Simulation summary

GdScWO6 (space group P321) by r2SCAN+U -> density 7.00 g/cm3, E_compound − E_competing phases 86 meV atom⁻¹
MoSCl (space group P-1) by optB88-vdW -> density 4.58 g/cm3
Cs2TlAgBr6 (space group Fm-3m) by DFT-r2SCAN -> density 5.06 g/cm3, E_compound − E_competing phases -17 meV atom⁻¹, atomisation energy per atom 2.65 eV/atom, density of states at the Fermi level 0.15 per eV per atom
LiBS2O8 (space group C2) by DFT-r2SCAN -> density 2.50 g/cm3, E_compound − E_competing phases 19 meV atom⁻¹, atomisation energy per atom 4.79 eV/atom
Sr14Al8Ge3 (space group R-3) by DFT-r2SCAN -> density 3.32 g/cm3, E_compound − E_competing phases -10 meV atom⁻¹, atomisation energy per atom 3.03 eV/atom
ZrP2S6 (space group P42/m) by DFT-r2SCAN -> density 2.60 g/cm3, E_compound − E_competing phases -15 meV atom⁻¹, atomisation energy per atom 4.15 eV/atom
YCo4B4 (space group P42/nmc) by DFT-PBEsol -> density 7.21 g/cm3, density of states at the Fermi level 0.65 per eV per atom
tetragonal bismuth chloride oxide by DFT-r2SCAN -> density 7.52 g/cm3, E_compound − E_competing phases -98 meV atom⁻¹, atomisation energy per atom 3.56 eV/atom; vs observed: density 7.7 g/cm³ (bismoclite, calculated from X-ray cell)
Mn2Co2RhSb (space group P-3m1) by DFT-r2SCAN -> density 9.24 g/cm3, atomisation energy per atom 4.24 eV/atom, density of states at the Fermi level 0.26 per eV per atom
Sr2GeN2 (space group Cmce) by DFT-r2SCAN -> density 4.87 g/cm3, E_compound − E_competing phases 7 meV atom⁻¹, atomisation energy per atom 4.22 eV/atom, density of states at the Fermi level 0.05 per eV per atom
α-dipotassium ditelluride by DFT-PBE -> density 3.15 g/cm3, E_compound − E_competing phases -6 meV atom⁻¹, atomisation energy per atom 2.49 eV/atom
LuTaO4 (space group P4/nbm) by DFT-r2SCAN -> density 10.71 g/cm3, E_compound − E_competing phases 231 meV atom⁻¹, atomisation energy per atom 7.24 eV/atom; vs observed: LuTaO4 (phase not stated): density 9.75 g/cm³
CuNiGa4S8 (space group P-4) by DFT-r2SCAN -> density 3.86 g/cm3, E_compound − E_competing phases 78 meV atom⁻¹, atomisation energy per atom 3.76 eV/atom
LiCr2N2 (space group I4/mmm) by DFT-r2SCAN -> density 4.58 g/cm3, atomisation energy per atom 4.27 eV/atom, density of states at the Fermi level 0.222 per eV per atom
LaNi3B2 (space group P6/mmm), spin polarisation off by DFT-r2SCAN -> density 7.94 g/cm3, atomisation energy per atom 5.36 eV/atom, density of states at the Fermi level 0.794 per eV per atom
KFeH3 (space group P63/mmc) by DFT-r2SCAN -> density 2.49 g/cm3, E_compound − E_competing phases 29 meV atom⁻¹, atomisation energy per atom 2.61 eV/atom, density of states at the Fermi level 0.31 per eV per atom
ZnTh3P2N8 (space group P-3) by DFT-r2SCAN -> density 8.97 g/cm3, atomisation energy per atom 5.92 eV/atom
2H-silicon carbide (space group P63mc) by DFT-PBE -> density 3.17 g/cm3, E_compound − E_competing phases 3 meV atom⁻¹, atomisation energy per atom 6.41 eV/atom; vs observed: density 3.2 g/cm³ (2H wurtzite, single crystal, X-ray density, X-ray diffraction); SiC (phase not stated): cohesive energy 295 kcal/mol, or 6.4 eV per atom (four-coordinate structure)
BaMoO2 (space group P4/mmm) by r2SCAN+U -> density 6.60 g/cm3, E_compound − E_competing phases 179 meV atom⁻¹
Li5PS (space group P63/mmc) by r2SCAN+rVV10 -> density 1.55 g/cm3, E_compound − E_competing phases 19 meV atom⁻¹, atomisation energy per atom 3.19 eV/atom
KSrSbF6 (space group P3) by DFT-r2SCAN -> density 4.41 g/cm3, E_compound − E_competing phases 35 meV atom⁻¹, atomisation energy per atom 4.37 eV/atom
AgCo(SO4)2 (space group P-1) by r2SCAN+U -> density 4.03 g/cm3, E_compound − E_competing phases -3 meV atom⁻¹
barium monoferrite (space group P6322) by r2SCAN+U -> density 4.56 g/cm3, E_compound − E_competing phases 9 meV atom⁻¹; vs observed: BaFe2O4 (hexagonal, P63/mmc): density 4.78 g/cm³ (298 K, X-ray)
YAg2BiSe4 (space group C2/m) by r2SCAN+rVV10 -> density 7.15 g/cm3, E_compound − E_competing phases 24 meV atom⁻¹, atomisation energy per atom 3.86 eV/atom
mercury(II) molybdate (space group C2/c) by DFT-r2SCAN -> density 7.24 g/cm3, E_compound − E_competing phases -63 meV atom⁻¹, atomisation energy per atom 4.49 eV/atom
TlAuTe (space group P63/mmc) by r2SCAN+rVV10 -> density 10.03 g/cm3, E_compound − E_competing phases 18 meV atom⁻¹, atomisation energy per atom 3.08 eV/atom, density of states at the Fermi level 0.03 per eV per atom
NdMgZn2 (space group Fm-3m) by DFT-PBE -> density 5.84 g/cm3, E_compound − E_competing phases -62 meV atom⁻¹, density of states at the Fermi level 0.40 per eV per atom
hafnium trichloride (space group Pmmn) by r2SCAN+rVV10 -> density 4.59 g/cm3, E_compound − E_competing phases 40 meV atom⁻¹
BaZn2P2 (space group Pnma) by DFT-r2SCAN -> density 5.17 g/cm3, E_compound − E_competing phases -119 meV atom⁻¹, atomisation energy per atom 3.20 eV/atom
NH4SF3 (space group P1) by r2SCAN+D4 -> density 1.84 g/cm3, E_compound − E_competing phases 201 meV atom⁻¹
Li5Nd2Zn3Sb6 (space group R3m) by DFT-r2SCAN -> density 5.36 g/cm3, E_compound − E_competing phases 42 meV atom⁻¹, density of states at the Fermi level 0.20 per eV per atom
CsMnBrCl3 (space group Cmcm) by r2SCAN+U+rVV10 -> density 3.42 g/cm3, E_compound − E_competing phases 122 meV atom⁻¹, density of states at the Fermi level 0.12 per eV per atom